G₀W₀@r2SCAN + r2SCAN relaxation energies gives La on Si's site in 4H-SiC in P63mc (on the 2a site with 4 C neighbours at a mean 1.88 Å) (remark: less sure for a partly filled d or f shell; the host's gap may be too narrow; not converged with the cell's size; not checked against measurements) a transition level above valence band (0/-1) of 1.29 eV. r2SCAN+rVV10 + spin-orbit coupling gives Ir_Mo in free-standing monolayer 2H-MoS₂ (remark: such values missed their lab check) a transition level above valence band (0/-1) of 1.44 eV, a transition level below conduction band (0/-1) of 0.29 eV and a transition level relative to the vacuum level (0/-1) of -4.68 eV. r2SCAN+rVV10 predicts that Sn_W in free-standing monolayer 2H-WS₂ (remark: such values missed their lab check) has a transition level above valence band (+1/0) of 0.15 eV, a transition level below conduction band (+1/0) of 1.82 eV, a transition level relative to the vacuum level (+1/0) of -5.80 eV, a transition level above valence band (0/-1) of 1.08 eV, a transition level below conduction band (0/-1) of 0.89 eV and a transition level relative to the vacuum level (0/-1) of -4.87 eV. r²SCAN predicts that S_O in m-HfO₂ (at the O site with 3 Hf neighbors (average distance 2.08 Å), spin moment 0 μB in the +8 charge state and 1 μB in the +7 charge state) (remark: it has rearranged away from the named sites; the same atoms are lower as another defect; one charge is never the lowest (negative U); an unsure charge correction; this method missed its lab check) has a transition level above valence band (+8/+7) of 0.39 eV and a transition level below conduction band (+8/+7) of 4.19 eV. r2SCAN+rVV10 with HSE06 band edges gives Znᵢ in rhombohedral InSe (remark: a lower state may be missing; a charge may not be stable) a transition level above valence band (+2/+1) of 0.85 eV, a transition level below conduction band (+2/+1) of 0.30 eV, a transition level above valence band (+1/0) of 0.98 eV and a transition level below conduction band (+1/0) of 0.18 eV. DD-r2SCAN predicts that P_N in β-Si₃N₄ (at the N site with 3 Si neighbors (average distance 1.73 Å), spin moment 0 μB in the +2 charge state and 1 μB in the +1 charge state) (remark: one charge is never the lowest (negative U)) has a transition level above valence band (+2/+1) of 2.06 eV and a transition level below conduction band (+2/+1) of 4.89 eV. HSE06 gives F on O's site next to N on O's site in HfZrO4 in Pc (an ordered alloy, in its lowest form at each charge) (remark: not checked against measurements) a transition level above valence band (0/-1) of 5.39 eV, a pressure coefficient of the transition level's height above the valence band (0/-1) of 17 meV/GPa and a pressure coefficient of the transition level's depth below the conduction band (0/-1) of -6 meV/GPa. HSE06 gives B-site oxygen with a neighboring hydrogen adatom in a substrate-free single layer of h-BN (remark: the same atoms are lower as another defect; such values missed their lab check) a transition level above valence band (+1/0) of -0.31 eV, a transition level relative to the vacuum level (+1/0) of -6.88 eV, a transition level above valence band (0/-1) of 4.08 eV and a transition level relative to the vacuum level (0/-1) of -2.48 eV. HISS predicts that Pd_Si in Si (total magnetic moment 0 μB for q = +2 and 1 μB for q = +1) (remark: this method missed its lab check) has a transition level above valence band (+2/+1) of 0.10 eV and a transition level below conduction band (+2/+1) of 1.32 eV. Experiment gives Si (Fd-3m) a defect level above the valence band of 0.12 eV (single crystal, for Pd, double donor, substitutional, DLTS) and a defect level above the valence band of 0.14 eV (single crystal, for Pd, double donor, substitutional). HSE06 gives Ca_Al in α-Al₂O₃ (total magnetic moment 2 μB for q = +1 and 1 μB for q = 0) a transition level above valence band (+1/0) of 0.65 eV and a transition level below conduction band (+1/0) of 7.46 eV. G₀W₀@r2SCAN + r2SCAN relaxation energies predicts that Mo_Zr in ZrO₂ in #29 (remark: less sure for a partly filled d or f shell; the host's gap may be too narrow; not converged with the cell's size; not checked against measurements) has a transition level above valence band (+2/+1) of 2.33 eV.